At the DFT-r2SCAN level, an In atom (with a share of the trapped electrons; neighbours O at 2.16, 2.23, 2.28 and 2.42 Å; nearest metal In at 2.86 Å; 3.99 Å from the defect) at interstitial H (charge -1; as a hydroxyl; nearest metals Zn at 2.5 Å, Zn at 2.5 Å, In at 2.6 Å, Ga at 2.7 Å and Ga at 2.9 Å) in amorphous InGaZnO$_{4}$ with a low mass density of 5.53 g cm⁻³ (remark: such values missed their lab check, which had only other elements; a learned potential made the glass; metals trap two of the electrons, and in HSE06 such forms are almost never as stable as charge +1; the sign means little, as η is near 1) shows a quadrupole coupling C_Q of ¹¹⁵In of 230 MHz and a field-gradient asymmetry η of 0.92.